AuPdMn2 (space group Pmmm) by r²SCAN -> EFG Vzz (Au) -8.14 ×10²¹ V/m², (Vxx − Vyy)/Vzz at the Au site 0.79, absolute value of the nuclear quadrupole coupling constant of gold 108 MHz, highest nuclear quadrupole resonance frequency of gold 59.2 MHz
CuAu4Zn3 (space group I4/mmm) by r²SCAN -> EFG Vzz (Au) 5.16 ×10²¹ V/m², (Vxx − Vyy)/Vzz at the Au site 0.50
MgIrO4 (space group Pnc2) by r²SCAN -> EFG Vzz (Ir) -32.3 ×10²¹ V/m², (Vxx − Vyy)/Vzz at the Ir site 0.10
OsScB2 (space group Pnma) by r²SCAN -> EFG Vzz (Os) 17.2 ×10²¹ V/m², (Vxx − Vyy)/Vzz at the Os site 0.49
Pt3Ti5 (space group P63/mcm) by r²SCAN -> EFG Vzz (Pt) 9.09 ×10²¹ V/m², (Vxx − Vyy)/Vzz at the Pt site 0.14
IrCuAgO4 (space group Imma) by r2SCAN+U -> EFG Vzz (Ir) 16.0 ×10²¹ V/m², (Vxx − Vyy)/Vzz at the Ir site 0.70, absolute value of the nuclear quadrupole coupling constant of iridium 316 MHz, highest nuclear quadrupole resonance frequency of iridium 170 MHz
Cu2PtPd8 (space group C2/m) by r²SCAN -> EFG Vzz (Pt) 4.89 ×10²¹ V/m², (Vxx − Vyy)/Vzz at the Pt site 0.30
PtPdNiHf (space group Pmmm) by r²SCAN -> EFG Vzz (Hf) 5.30 ×10²¹ V/m², (Vxx − Vyy)/Vzz at the Hf site 0.17, absolute value of the nuclear quadrupole coupling constant of hafnium 432 MHz, highest nuclear quadrupole resonance frequency of hafnium 92.3 MHz
Sn3AuCa2 (space group Fmmm) by r²SCAN -> EFG Vzz (Au) 21.2 ×10²¹ V/m², (Vxx − Vyy)/Vzz at the Au site 0.06, absolute value of the nuclear quadrupole coupling constant of gold 280 MHz, highest nuclear quadrupole resonance frequency of gold 140 MHz
Hf5TiFe4 (space group P4/mmm) by r²SCAN -> EFG Vzz (Ti) 1.51 ×10²¹ V/m², (Vxx − Vyy)/Vzz at the Ti site 0.00, absolute value of the nuclear quadrupole coupling constant of titanium 9.00 MHz, highest nuclear quadrupole resonance frequency of titanium 1.93 MHz
IrV2Ge (space group P21/m) by r²SCAN -> EFG Vzz (Ir) -11.9 ×10²¹ V/m², (Vxx − Vyy)/Vzz at the Ir site 0.04, absolute value of the nuclear quadrupole coupling constant of iridium 234 MHz, highest nuclear quadrupole resonance frequency of iridium 117 MHz
I-gold(I) bromide (space group I41/amd) by r2SCAN+rVV10 -> EFG Vzz (Au) -32.4 ×10²¹ V/m², (Vxx − Vyy)/Vzz at the Au site 0.04, absolute value of the nuclear quadrupole coupling constant of gold 429 MHz, highest nuclear quadrupole resonance frequency of gold 215 MHz
Al5Cu2Ce (space group Immm) by r²SCAN -> EFG Vzz (Cu) 1.16 ×10²¹ V/m², (Vxx − Vyy)/Vzz at the Cu site 0.70, absolute value of the nuclear quadrupole coupling constant of copper 6.17 MHz, highest nuclear quadrupole resonance frequency of copper 3.33 MHz
PtMg3Sr (space group P21/m) by r²SCAN -> EFG Vzz (Pt) 16.3 ×10²¹ V/m², (Vxx − Vyy)/Vzz at the Pt site 0.57
PtRh3La2Ge4 (space group P-4m2) by r²SCAN -> EFG Vzz (Pt) 1.06 ×10²¹ V/m², (Vxx − Vyy)/Vzz at the Pt site 0.00
In4IrS2 (space group C2/m) by r2SCAN+rVV10 -> EFG Vzz (Ir) -28.6 ×10²¹ V/m², (Vxx − Vyy)/Vzz at the Ir site 0.18, absolute value of the nuclear quadrupole coupling constant of iridium 563 MHz, highest nuclear quadrupole resonance frequency of iridium 283 MHz